[rev-vdW-DF2] SiH3N(CH3)2* on NiSi2(111) (Si-terminated) with 8.7 Cl per nm² pre-adsorbed, supercell area of 1.15 nm² (remark: the surface itself rearranges): net adsorbate charge (Bader partitioning of the electron density) = 0.13 e, adsorption-induced work function change = -0.41 eV, highest-frequency harmonic mode of the adsorbate = 3010 cm^-1
[rev-vdW-DF2] SiH2I2 adsorbed on the silicon-terminated (112) face of tetragonal MoSi2 already covered with 14.5 fluorine atoms per square nanometer, supercell area of 1.24 nm² (remark: the surface itself rearranges; an adsorbed state may be short-lived; the layer has a lower arrangement that the search missed; may include a further rebuilding of the surface): net adsorbate charge (Bader partitioning of the electron density) = 0.12 e, adsorption-induced work function change = -0.33 eV, highest-frequency harmonic mode of the adsorbate = 2204 cm^-1
[rev-vdW-DF2] O2 adsorbed on Ru(10-15) precovered with 1.2 chd per nm², 1.69 nm² cell, chd: 1,3-cyclohexadiene (remark: an adsorbed state may be short-lived; it may split as it lands): net adsorbate charge (Bader partitioning of the electron density) = -0.86 e, adsorption-induced work function change = 0.18 eV, highest-frequency harmonic mode of the adsorbate = 566 cm^-1
[rev-vdW-DF2] Ti(CH3)2Cp2 adsorbed on Si-terminated C54-TiSi2(111) precovered with 7.7 CH3 per nm², 1.82 nm² cell (remark: the surface itself rearranges): net adsorbate charge (Bader partitioning of the electron density) = -0.01 e, adsorption-induced work function change = 0.08 eV, highest-frequency harmonic mode of the adsorbate = 3168 cm^-1
[rev-vdW-DF2] Al(CH3)3 adsorbed on Al-terminated RuAl(100) precovered with 1.9 dmbd per nm², 1.61 nm² cell, dmbd: 2,3-dimethylbutadiene: net adsorbate charge (Bader partitioning of the electron density) = -0.33 e, adsorption-induced work function change = 0.14 eV, highest-frequency harmonic mode of the adsorbate = 3015 cm^-1
[r2SCAN+rVV10] GaN(0001) with three F for every four top Ga atoms and adsorbed ZrCl4, molecular adsorption, coverage 0.95 nm⁻² (remark: the slab has an unscreened polarization field; a bond of the surface opens): Bader net charge on the adsorbed molecule or its fragments = 0.28 e, E_vac(after adsorption) − E_vac(before adsorption) = -0.09 eV
[r2SCAN+rVV10] adsorbed NO on bare Pd(111), molecular adsorption, coverage 0.95 nm⁻²: Bader net charge on the adsorbed molecule or its fragments = -0.37 e, work function change upon adsorption = 0.09 eV, absolute value of the Hirshfeld magnetic moment on the adsorbate = 0.00 Bohr magnetons
[rev-vdW-DF2] cyclo-C(CH3)(NCH3)N(CH3)Si adsorbed on Ni(111) (remark: a bond is so stretched that an adsorbate may be little more than its pieces; some starts fell apart, so it may be short-lived): net adsorbate charge (Bader partitioning of the electron density) = 0.12 e, work function shift on adsorption at 1 adsorbate per 0.85 nm² = -1.38 eV, highest-frequency harmonic mode of the adsorbate = 3003 cm^-1